DFT results

crystal  symmetry  theory  result
YCN2F  No. 11  HSE06  calculated min. direct gap 4.56 eV; calculated E_g^SOC 4.56 eV
FeRaLiF6  No. 149  r²SCAN+U shifted to the HSE06 gap  long-wavelength limit of the optical refractive index n_∞ 1.49; high-frequency dielectric constant 2.23; n at 589 nm 1.51; double refraction at long wavelengths 0.010; Δn(589 nm) 0.011; Abbe number V_d 60
BaLaGa3O7  Cmm2  r2SCAN  elastic stiffness C11 202 GPa; elastic stiffness C12 73.4 GPa; elastic stiffness C13 75.9 GPa; elastic stiffness C22 169 GPa; elastic stiffness C23 61.3 GPa; elastic stiffness C33 163 GPa
KNa3Zr2Se6  C2/m  r²SCAN+SOC  r2SCAN band gap with spin-orbit coupling 1.76 eV